Computed values

Calculations on a free-standing (011) film of 8 cation layers cut from polar orthorhombic (Pca21) HfO2 (polar axis c, 1×2 cell, with 1 × (OH⁻ added on the positive face and H⁺ added on the negative face) per 74 Å² cell) with one-shot HSE06 on r2SCAN+rVV10 orbitals and geometries (remark: not checked against measurements; sensitive to the arrangement of H; the k-mesh can miss a band edge) yield an electron affinity E_vac − E_C (bulk E_C, surface with positive bound polarization charge) of 0.91 eV and an electron affinity E_vac − E_C (bulk E_C, surface with negative bound polarization charge) of 1.42 eV.